DFT results

formula; space group; case; method; remark; ΔEf [eV]
MoReS2Se2; P1; neutral S interstitial, 24-atom cell, from the pure elements; r²SCAN; doubtful: it includes the strain energy of another functional's geometry; 3.30
Sn₂Ge₅Si₅; P1; neutral silicon on the tin site (site 2 of 2), relative to the pure elements, supercell of 36 atoms; PET-OMAD-S (machine-learned potential); -; -0.33
Ag₄In₂SnSb; Pmm2; neutral antimony on the tin site, relative to the pure elements, supercell of 32 atoms; GGA-PBE; -; 0.11
Zn3STe2; P3m1; neutral Te vacancy (site 3 of 4), 36-atom cell, from the pure elements; PET-OMAD-S+D3(BJ) (machine-learned potential); -; 2.66
AlN; -; neutral aluminum vacancy, Al-rich environment, 36 atoms per supercell; r2SCAN+D3(BJ); doubtful: it includes the strain energy of another functional's geometry; 9.72
GaSb; -; neutral gallium vacancy, Sb-rich environment, 32 atoms per supercell; vdW-DF-cx; doubtful: it includes the strain energy of another functional's geometry; 1.44
GeSiN₂O; Cc; neutral silicon on the germanium site, relative to the pure elements, supercell of 30 atoms; DFT-LDA; -; -2.78
HfZn₂Ge; P4/mmm; neutral carbon interstitial, relative to the pure elements, supercell of 32 atoms; r²SCAN; doubtful; 0.79
MoSSe; P6̄m2; neutral sulfur vacancy, relative to the pure elements, supercell of 24 atoms; PBE+D3(BJ); -; 3.54
GeSiO₄; P2/c; neutral silicon vacancy, relative to the pure elements, supercell of 24 atoms; MACE-MPA-0 (machine-learned potential); -; 13.20
Nb2CrB2; P4/mbm; neutral N interstitial, 30-atom cell, from the pure elements; PET-OMat-S (machine-learned potential); -; -0.78
calcite CaCO₃; R3̄c; neutral lithium interstitial, relative to the pure elements, supercell of 40 atoms; GGA-PBEsol; -; 1.08
HfTiN; Pmn21; neutral Hf vacancy, 24-atom cell, from the pure elements; PET-OMat-S (machine-learned potential); -; 3.47
α-cristobalite SiO₂; -; neutral oxygen vacancy, O-rich environment, 24 atoms per supercell; GGA-PBE; -; 5.09
BaIn4; I4/mmm; neutral Ba vacancy, 25-atom cell, Ba-rich; SevenNet-l3i5 (machine-learned potential); doubtful; 2.19
TiPtGe; R3m; neutral titanium vacancy, -0.5% biaxial (111) strain, 24-atom supercell, elemental reference states; SevenNet-0 (machine-learned potential); -; 2.06